{"compound": "the reaction Mo(CH2CHCH2)Cp(CO)2* → MoCp(CO)2* + CH2CHCH2* on Mo(111)", "method": "harmonic transition-state theory on RPBE//rev-vdW-DF2", "log10 of the forward rate constant in s⁻¹ (200 °C)": 13.0, "log10 of the forward rate constant in s⁻¹ (300 °C)": 13.1, "log10 of the forward rate constant in s⁻¹ (400 °C)": 13.1, "log10 of the backward rate constant in s⁻¹ (300 °C, per site at unit coverages)": -1.3, "log10 of the reaction probability per collision from the gas (300 °C)": 0.0}
{"compound": "N-loss channel forming CF⁻ in DEA to gaseous FCN", "system": "parent molecule: cyanogen fluoride", "method": "PBE0-D3(BJ)//ωB97X-D3(BJ)", "remark": "not checked against measurements", "thermochemical threshold energy at 0 K [eV]": 6.69}
{"compound": "zinc-blende GaAs", "system": "Oᵢ defect, charge state -2, free-carrier scattering neglected, defect concentration 1 × 10²⁰ cm⁻³", "method": "HSE06 (partly with r²SCAN force constants) + T-matrix and Boltzmann transport", "remark": "the same calculation in r2SCAN missed its lab check on dopants that give free carriers; the defect's scattering is probably a little low", "mean phonon-defect scattering rate from the force-constant change alone (0.5 THz) [ns⁻¹]": 0.060, "mean phonon-defect scattering rate from the force-constant change alone (1 THz) [ns⁻¹]": 1.1, "mean phonon-defect scattering rate from the force-constant change alone (1.5 THz) [ns⁻¹]": 8.6, "mean phonon-defect scattering rate from the force-constant change alone (2 THz) [ns⁻¹]": 78, "mean phonon-defect scattering rate from the force-constant change alone (3 THz) [ns⁻¹]": 66, "mean phonon-defect scattering rate from the force-constant change alone (4 THz) [ns⁻¹]": 70}
{"compound": "electron-induced cleavage of a free FeI₂(CO)₄ molecule into neutral FeI₂(CO)₃, the CO⁺ fragment ion and 2 outgoing electrons", "method": "r²SCAN-D4//ωB97X-D3(BJ)", "remark": "not checked against measurements; a ground state's spin is unsure", "thermochemical threshold energy at 0 K [eV]": 15.38}
{"compound": "clean (0001) facet of Co", "system": "aniline adsorbed, slab cell with a surface area of 0.84 nm²", "method": "optB88-vdW//r²SCAN+rVV10", "remark": "not checked against measurements", "molecular adsorption energy (negative if bound) [eV]": -1.62}
{"compound": "bare W(110)", "system": "reaction Hf(NMe2)4 → Hf(NMe2)3* + NMe2* (Hf(NMe2)4 = tetrakis(dimethylamido)hafnium) at a full inhibitor layer of HCOOH (bound by HCOOH → CHO2* + ½ H2; 7.4 per nm²), less one molecule per cell,, 1.48 nm² cell, gas at 10 Pa", "method": "transition-state theory on r²SCAN+rVV10", "remark": "not checked against measurements; the inhibitors move aside, over an unknown barrier; with estimated vibrations", "log10 of the prefactor of the reaction from the adsorbed state in s⁻¹ (250 °C)": 8.2, "log10 of the rate constant of the reaction from the adsorbed state in s⁻¹ (250 °C)": -6.9}
{"compound": "Cu", "space_group": "#225", "system": "vacancy-mediated Mo diffusion, on the Cu sublattice, in a pair with one Cu vacancy", "method": "RPBE on r²SCAN geometries", "remark": "not checked against measurements", "migration barrier (in all three dimensions) [eV]": 0.89, "top of the highest hop in which the guest moves (above the lowest guest-vacancy pair) [eV]": 0.89, "solute-vacancy binding energy (positive if they attract) [eV]": 0.03}
{"compound": "gaseous SCl3", "system": "name: sulfur trichloride", "method": "binary-encounter-Bethe (BEB) theory on Hartree-Fock orbitals with an ωB97M-V threshold", "remark": "not checked against measurements", "total electron-impact ionization cross section at 10 eV [Å²]": 0.0445, "total electron-impact ionization cross section at 12 eV [Å²]": 0.261, "total electron-impact ionization cross section at 15 eV [Å²]": 1.50, "total electron-impact ionization cross section at 20 eV [Å²]": 4.42, "total electron-impact ionization cross section at 30 eV [Å²]": 8.45, "total electron-impact ionization cross section at 50 eV [Å²]": 11.7}
{"compound": "gas-phase reaction FeCpCl(CO)2 → FeCpCl(CO) + CO", "method": "a collision-limit estimate on ωB97M-V//PBE0-D3(BJ)", "remark": "not checked against measurements; unsure, as CCSD(T) disagrees; a ground state's spin is unsure", "log10 of an upper bound on the high-pressure rate constant in s⁻¹ (200 °C)": 10.4, "log10 of an upper bound on the high-pressure rate constant in s⁻¹ (300 °C)": 11.9, "log10 of an upper bound on the high-pressure rate constant in s⁻¹ (400 °C)": 12.9}
{"compound": "gaseous Ni(CO)2(OH2)", "system": "name: aquadicarbonylnickel", "method": "ωB97M-V//ωB97X-D3(BJ)", "remark": "not checked against measurements; unsure, as CCSD(T) disagrees; the double hybrid and the other functionals disagree", "vertical ionization energy [eV]": 7.18, "adiabatic ionization energy [eV]": 6.47}
{"compound": "α-cristobalite SiO₂(101) surface with 4.9 single silanol groups per nm²", "system": "O atom (in C3H9O3Si; bonded to C and Si; accepting an H bond from O; one of 3 alike) of the adsorbed product of the step O-H* + SiPh(OMe)3 → O-Si(OMe)3* + C6H6, surface concentration Γ = 0.61 nm⁻²", "method": "r²SCAN ΔSCF on r²SCAN+rVV10 geometries", "remark": "its lab check passed, but had no case like this; the product may have lower forms", "core-level O 1s binding energy (from the vacuum level of the adsorbate-free surface, calibrated to one measured line) [eV]": 538.52, "core-level O 1s binding-energy shift (relative to the substrate's own line) [eV]": 0.55, "initial-state part of the O 1s shift (relative to the substrate's own line) [eV]": 0.40, "final-state (screening) part of the O 1s shift (relative to the substrate's own line) [eV]": 0.15}
{"compound": "CO_ad → Cad + O_ad on Ni/Si-terminated NiSi(111)", "method": "r²SCAN+rVV10//rev-vdW-DF2", "remark": "the same calculation in rev-vdW-DF2 missed its lab check", "activation barrier from the adsorbed reactant [eV]": 0.87, "energy of the transition state relative to the gas-phase reactant [eV]": -0.20}
{"compound": "gaseous HSO2", "system": "name: hydridodioxosulfur", "method": "ωB97M-V//ωB97X-D3(BJ)", "O 2p share of the extra electron's orbital in the relaxed anion [%]": 55, "S 3p share of the extra electron's orbital in the relaxed anion [%]": 19, "H 1s share of the extra electron's orbital in the relaxed anion [%]": 12, "S 3s share of the extra electron's orbital in the relaxed anion [%]": 8, "share of the extra electron's orbital in the relaxed anion that lies outside the free atoms' occupied shells [%]": 5, "root-mean-square radius of the extra electron's orbital in the relaxed anion [Å]": 1.6}
{"compound": "amorphous In₂O₃", "system": "O atom (neighbours In at 1.99 Å (which has 5 O), In at 2.06 Å (6 O), In at 2.11 Å (6 O)), no defects, quench #3", "method": "r²SCAN ΔSCF", "remark": "not checked against measurements; a learned potential made the glass", "core-level O 1s binding-energy shift (relative to its element's mean in the defect-free film) [eV]": -0.40}
{"compound": "gas-phase dissociation ZnCl(NSi2H6)⁺ → ZnCl + NSi2H6⁺ (rearranged)", "method": "ωB97M-V//ωB97X-D3(BJ)", "remark": "not checked against measurements", "dissociation energy at 0 K [eV]": 0.43}
{"compound": "W5Si3", "space_group": "I4/mcm", "system": "interstitial Cl", "method": "r²SCAN + defect scattering theory", "remark": "not checked against measurements; a host atom left its site as it relaxed; spin-orbit coupling would change it", "residual resistivity in the dilute limit (averaged over directions) [μΩ cm per at.%]": 71.5, "residual resistivity in the dilute limit (along a) [μΩ cm per at.%]": 61.7, "residual resistivity in the dilute limit (along c) [μΩ cm per at.%]": 91.1}
{"compound": "transition state in the aqueous cleavage of the Si-Si bond of Si(OH)3-SiH3 (a cluster model of silicon) by water", "system": "no further explicit waters, etchant at 1 mol/L, direct path with no adduct; at this point: Si-O forms, Si-Si breaks and H transfer", "method": "B3LYP-D4/C-PCM", "Si-Si distance (bond to the leaving group) [Å]": 3.130, "magnitude of the imaginary frequency [cm-1]": 283, "Si-O distance (forming bond) [Å]": 1.773, "angle between the forming bond and the bond to the leaving group [degrees]": 75}
{"compound": "amorphous Si2N2O with 1.7 NH2, 3.4 OH and 3.4 NH per nm²", "system": "Si3H8 adsorbed, 1.18 nm² cell, gas at 10 Pa", "method": "transition-state theory on rev-vdW-DF2//r²SCAN+rVV10", "remark": "not checked against measurements; one patch of a glass that a learned potential made; the slab has a lower form", "log10 of the equilibrium fractional coverage by the intact molecule, ignoring reactions (250 °C)": -9.0}
{"compound": "O vacancy in the near-interface region of crystalline monoclinic HfO₂(001) on amorphous SiO₂", "system": "0.2 Å into the monoclinic HfO2 from interface 1, total charge +1, reaction: H in the O vacancy → the vacancy + H on a nearby anion", "method": "r2SCAN meta-GGA", "remark": "one path at one site in one model; not checked against measurements", "reaction energy (final less initial state) [eV]": 1.62}
{"compound": "gaseous CoOI", "system": "name: iodooxocobalt", "method": "binary-encounter-Bethe (BEB) theory on Hartree-Fock orbitals with an ωB97M-V threshold", "remark": "not checked against measurements; its ionization threshold is unsure; Hartree-Fock's electronic state may differ from DFT's", "total electron-impact ionization cross section at 10 eV [Å²]": 0.106, "total electron-impact ionization cross section at 12 eV [Å²]": 0.946, "total electron-impact ionization cross section at 15 eV [Å²]": 2.46, "total electron-impact ionization cross section at 20 eV [Å²]": 4.58, "total electron-impact ionization cross section at 30 eV [Å²]": 7.14, "total electron-impact ionization cross section at 50 eV [Å²]": 8.93}
{"compound": "Al,Si-codoped t-ZrO₂ (P42/nmc) with 6.25% Al and 3.12% Si on the cation sublattice and 1.56% of O sites vacant for charge compensation", "system": "cell and ions relaxed to zero stress, single Zr₂₉Al₂SiO₆₃ SQS cell", "method": "DFT (PBEsol)", "remark": "not checked against measurements; the cell is held, and may deform if free", "mean optical permittivity": 5.35}
{"compound": "anatase TiO2 with 6 Hf for Ti in 8 formula units", "system": "one quasi-random cell, stress-free, space group C2/m, the ideal anatase cell's axes a ≤ b, single domain at 0 K and fixed strain", "method": "r²SCAN+rVV10 with PBEsol's Born charges and ε∞", "remark": "this method missed its lab check", "mean static permittivity": 18.7, "static permittivity along a": 21.3, "static permittivity along b": 20.5, "static permittivity along c": 14.4}
{"compound": "the reaction Al(CH3)BrCl* → Al(CH3)Br* + Cl* on Al-terminated γ-TiAl(110)", "method": "r²SCAN+rVV10//rev-vdW-DF2", "remark": "the same calculation in rev-vdW-DF2 missed its lab check; the slab's lower magnetic state isn't used", "activation barrier from the adsorbed reactant [eV]": 0.26, "energy of the transition state relative to the gas-phase reactant [eV]": -1.64}
{"compound": "As dangling bond (backed by one Al, one Ga and one In) with added H near the interface of Al2O3 on As-terminated In0.5Ga0.5As(001)", "system": "1.1 Å beneath the top (001) surface of In₀.₅Ga₀.₅As, As-terminated, in contact with Al₂O₃, interface 1", "method": "HSE06 hybrid DFT", "remark": "one site in one model; a lower structure may be missing; not checked against measurements", "binding energy (positive if bound) relative to a free H atom (charge 0 before and after) [eV]": 2.80, "binding energy (positive if bound) relative to a free H atom (Fermi level at the VBM of In0.5Ga0.5As) [eV]": 2.24, "binding energy (positive if bound) relative to a free H atom (Fermi level at mid-gap of In0.5Ga0.5As) [eV]": 2.50, "binding energy (positive if bound) relative to a free H atom (Fermi level at the CBM of In0.5Ga0.5As) [eV]": 2.76}